DFT results

According to HSE06+D3(BJ), a neutral Se-on-S antisite defect (Se_S) (site 2 of 7) in TaW₃S₇Se in #6 (24-atom cell, from the pure elements) (remark: doubtful: it includes the strain energy of another functional's geometry) has a formation energy of 0.45 eV.

At the r2SCAN+SOC level, vanadium incorporated on the W sublattice (next to 4 Ti and 10 W) in Ti₂W₇ in #164 (1 in 28) (remark: doubtful: it includes the strain energy of another functional's geometry) shows a substitution energy of 0.21 eV.

According to DFT-LDA, a neutral O vacancy (4-fold site) in CdZnGeO4 in Cmcm (28-atom cell, from the pure elements) (remark: doubtful: it includes the strain energy of another functional's geometry) has a formation energy of 4.02 eV.

According to DFT (PBEsol), a neutral Bi-on-Ta antisite in BiTaO4 in Pnc2 (24-atom cell, from the pure elements) has a formation energy of 7.23 eV.

At the r2SCAN meta-GGA level, the (10-10) surface plane of Cs₃ClBr₂ in #164 (17.4 Å film) shows a computed smallest direct gap of 4.377 eV.

At the HSE06 hybrid DFT level, Ga incorporated on the B sublattice (Ga_B) in IrNi₂InB in #10 (1 in 6) shows a density of states within about 0.4 eV of the Fermi level of 0.285 states/eV per atom.

According to HSE06+D3, a sheet of TiCl2 in Fmm2 (4 layers) has an electron affinity of 3.11 eV.

According to HSE06+D3, a 2D sheet of Hf₃Zr₂S₄Se₆ in #8 (2 layers) (remark: doubtful) has an ionization potential of 6.35 eV.